First-principles data

Ac2Cu2O5 in Ima2 by Boltzmann equation in r2SCAN+U (remark: without scattering by spins) → lattice thermal conductivity anisotropy κ_max/κ_min at 300 K (r2SCAN+U, BTE) 1.22, lattice thermal conductivity along the least conductive direction at 300 K (BTE, r2SCAN+U) 2.11 W/(m·K), r2SCAN+U direction-averaged lattice thermal conductivity κL at 300 K 2.37 W/(m·K)
mercury(II) metavanadate in Cmce by r2SCAN+D4 → pressure dependence of the mean index of refraction d⟨n⟩/dP 42.03 10⁻³ per GPa, stress-optical constant C_max 35.4 per TPa, maximum acousto-optic figure of merit M2 for longitudinal waves 116.20 10⁻¹⁵ s³/kg, largest Brillouin scattering figure of merit n⁷p²/ρv 1526.2 10⁻⁹ m² s/kg
MnPtO4 in P21212 by r2SCAN+U → E_hull (compound itself excluded from the hull) 32 meV atom⁻¹
Re4Al7Ge in P4mm by DFT-r2SCAN → G 72 GPa, modulus of elasticity in tension 191 GPa
AcPtAs in P213 by DFT-r2SCAN → G 15 GPa, modulus of elasticity in tension 41 GPa
NbIrSi in F-43m by DFT-HSE06 → computed direct gap Eg^dir 1.75 eV, computed band gap in the presence of spin-orbit coupling 1.11 eV, mass per unit volume 10.15 g/cm³, E_hull (compound itself excluded from the hull) 115 meV atom⁻¹
FeNiPt in P3112 by DFT-r2SCAN → average volume per atom 13 Å3/atom
hexachlorobenzene (C6Cl6), (10-1) surface by r2SCAN+rVV10 → specific surface energy 0.1 J/m²
TiV2O6 in Pmn21 by r2SCAN+U → bulk modulus B0 204 GPa
Mg2BeN2(100) in I4/mmm by DFT-r2SCAN → specific surface energy 1.0 J/m²
Sn4O3S(10-10) in R3 by r2SCAN+rVV10 → specific surface energy 0.5 J/m²
Ba3Ca5Mg2NiPt in Imm2 by DFT-r2SCAN (remark: the magnetic order is undecided) → site magnetic moment (max.) 0.16 μB, Js 0.01 T, absolute value of the spin polarization at EF 3 %